First-principles data

Q: What does DFT-r2SCAN give for RaGd2F8 in C2/m?
A: The DOS effective mass m$_d$* of the conduction band is 49 mₑ, the effective DOS N$_c$ (T = 300 K) is 8.5e+21 cm^-3, the gap to the next-higher conduction band in the same spin channel is 0.00 eV, the energy separation to the opposite-spin conduction band minimum is 1.08 eV, the hole eff. mass is 4.5 mₑ and the m*$_{DOS}$,h is 3.0 mₑ.

Task: estimate the DFT-r2SCAN result for Ca$_2$HfS$_4$ in Pbam.
Answer: DOS effective mass m$_d$* of the conduction band 0.98 mₑ, effective DOS N$_c$ (T = 300 K) 2.5e+19 cm^-3, energy separation to the next conduction band 0.00 eV, hole eff. mass 0.99 mₑ, m*$_{DOS}$,h 1.0 mₑ and effective DOS N$_v$ (T = 300 K) 2.5e+19 cm^-3

Task: estimate the DFT-r2SCAN result for SnNb(PO$_4$)$_3$ in R3c.
Answer: DOS effective mass m$_d$* of the conduction band 6.6 mₑ, effective DOS N$_c$ (T = 300 K) 4.2e+20 cm^-3, energy separation to the next conduction band 0.02 eV, hole eff. mass 4.8 mₑ, m*$_{DOS}$,h 3.7 mₑ and effective DOS N$_v$ (T = 300 K) 1.8e+20 cm^-3

Task: estimate the r²SCAN+rVV10 result for CsGdTeS in P$\bar{6}$m2.
Answer: DOS effective mass m$_d$* of the conduction band 1.1 mₑ, effective DOS N$_c$ (T = 300 K) 2.8e+19 cm^-3, gap to the next-higher conduction band in the same spin channel 0.00 eV, hole eff. mass 0.91 mₑ, m*$_{DOS}$,h 3.1 mₑ and effective DOS N$_v$ (T = 300 K) 1.4e+20 cm^-3

Task: estimate the r²SCAN+rVV10 result for C$_2$H$_8$Hg$_3$NSb$_3$Se$_8$ in Aem2.
Answer: DOS effective mass m$_d$* of the conduction band 1.6 mₑ, effective DOS N$_c$ (T = 300 K) 4.9e+19 cm^-3, energy separation to the next conduction band 0.10 eV, hole eff. mass 3.8 mₑ, m*$_{DOS}$,h 5.5 mₑ and effective DOS N$_v$ (T = 300 K) 3.3e+20 cm^-3

Task: estimate the DFT-r2SCAN result for Cd3PtO2(BO3)2 in C2/m.
Answer: DOS effective mass m$_d$* of the conduction band 9.5 mₑ, effective DOS N$_c$ (T = 300 K) 7.3e+20 cm^-3, energy separation to the next conduction band 1.09 eV, hole eff. mass 3.1 mₑ, m*$_{DOS}$,h 4.5 mₑ and effective DOS N$_v$ (T = 300 K) 2.4e+20 cm^-3

Task: estimate the r²SCAN+U+rVV10 result for CrHCl4 in C2/c.
Answer: DOS effective mass m$_d$* of the conduction band 21 mₑ, effective DOS N$_c$ (T = 300 K) 2.4e+21 cm^-3, gap to the next-higher conduction band in the same spin channel 0.00 eV, hole eff. mass 7.7 mₑ, effective mass of holes within the layers 5.4 mₑ and m*$_{DOS}$,h 12 mₑ

Q: What does r²SCAN+U give for CaFe4O6 in Cmcm?
A: The DOS effective mass m$_d$* of the conduction band is 16 mₑ, the effective DOS N$_c$ (T = 300 K) is 1.7e+21 cm^-3, the gap to the next-higher conduction band in the same spin channel is 0.00 eV, the hole eff. mass is 36 mₑ, the m*$_{DOS}$,h is 24 mₑ and the effective DOS N$_v$ (T = 300 K) is 2.9e+21 cm^-3.

Q: What does DFT-r2SCAN give for NaPaP$_2$ in R$\bar{3}$m?
A: The DOS effective mass m$_d$* of the conduction band is 11 mₑ, the effective DOS N$_c$ (T = 300 K) is 9e+20 cm^-3, the energy separation to the next conduction band is 0.08 eV, the hole eff. mass is 1.2 mₑ, the m*$_{DOS}$,h is 8.5 mₑ and the effective DOS N$_v$ (T = 300 K) is 6.2e+20 cm^-3.

Task: estimate the DFT-r2SCAN result for Tl2Zr3OF12 in R-3m.
Answer: DOS effective mass m$_d$* of the conduction band 23 mₑ, effective DOS N$_c$ (T = 300 K) 2.7e+21 cm^-3, energy separation to the next conduction band 0.00 eV, hole eff. mass 3.9 mₑ, m*$_{DOS}$,h 8.1 mₑ and effective DOS N$_v$ (T = 300 K) 5.8e+20 cm^-3

Q: What does r²SCAN+U give for LiMnFeF$_6$ in P321?
A: The DOS effective mass m$_d$* of the conduction band is 24 mₑ, the effective DOS N$_c$ (T = 300 K) is 2.9e+21 cm^-3, the gap to the next-higher conduction band in the same spin channel is 0.00 eV, the energy separation to the opposite-spin conduction band minimum is 3.25 eV, the hole eff. mass is 3.4 mₑ and the m*$_{DOS}$,h is 2.9 mₑ.

Task: estimate the DFT-r2SCAN result for CoGeS in P2$_1$.
Answer: DOS effective mass m$_d$* of the conduction band 9.2 mₑ, effective DOS N$_c$ (T = 300 K) 7e+20 cm^-3, energy separation to the next conduction band 0.00 eV, hole eff. mass 1.1 mₑ, m*$_{DOS}$,h 1.9 mₑ and effective DOS N$_v$ (T = 300 K) 6.6e+19 cm^-3

Q: What does DFT-r2SCAN give for Ag$_2$Hg$_7$P$_8$Br$_6$ in C2/m?
A: The DOS effective mass m$_d$* of the conduction band is 0.99 mₑ, the effective DOS N$_c$ (T = 300 K) is 2.5e+19 cm^-3, the energy separation to the next conduction band is 0.68 eV, the hole eff. mass is 0.83 mₑ, the m*$_{DOS}$,h is 1.6 mₑ and the effective DOS N$_v$ (T = 300 K) is 5e+19 cm^-3.

Q: What does DFT-r2SCAN give for Sr$_2$YRuO$_6$ (strontium yttrium ruthenate) in Fm$\bar{3}$m?
A: The DOS effective mass m$_d$* of the conduction band is 1.7 mₑ, the effective DOS N$_c$ (T = 300 K) is 5.6e+19 cm^-3, the gap to the next-higher conduction band in the same spin channel is 0.59 eV, the hole eff. mass is 2.0 mₑ, the m*$_{DOS}$,h is 3.2 mₑ and the effective DOS N$_v$ (T = 300 K) is 1.4e+20 cm^-3.

Q: What does DFT-r2SCAN give for Li$_3$LaY$_2$Se$_6$ in C2/m?
A: The DOS effective mass m$_d$* of the conduction band is 1.2 mₑ, the effective DOS N$_c$ (T = 300 K) is 3.2e+19 cm^-3, the energy separation to the next conduction band is 0.37 eV, the hole eff. mass is 0.85 mₑ, the m*$_{DOS}$,h is 2.1 mₑ and the effective DOS N$_v$ (T = 300 K) is 7.9e+19 cm^-3.

Task: estimate the r²SCAN+U result for CrTiSbO$_6$ in P4$_2$nm.
Answer: DOS effective mass m$_d$* of the conduction band 3.5 mₑ, effective DOS N$_c$ (T = 300 K) 1.6e+20 cm^-3, gap to the next-higher conduction band in the same spin channel 0.07 eV, hole eff. mass 11 mₑ, m*$_{DOS}$,h 15 mₑ and effective DOS N$_v$ (T = 300 K) 1.5e+21 cm^-3